With HSE06, we obtain for O interstitial defect in the vicinity of the orthorhombic Hf$_{0.5}$Zr$_{0.5}$O$_{2}$(100)/a-SiO$_{2}$ interface (1.0 Å into the amorphous SiO2 from interface 2, bonded to 1 O at charge +2, bonded to 1 Hf + 1 Si at charge -2) (remark: one site in one model; shallow levels aren't counted; includes a wider rearrangement of the stack; the defect moves or rebonds away from this site; its depth differs with its charge) a stable charge q for E$_{F}$ at the VBM of orthorhombic Hf$_{0.5}$Zr$_{0.5}$O$_{2}$ of 2 e and a most stable charge state for E$_{F}$ at the conduction band minimum of orthorhombic Hf$_{0.5}$Zr$_{0.5}$O$_{2}$ of -2 e.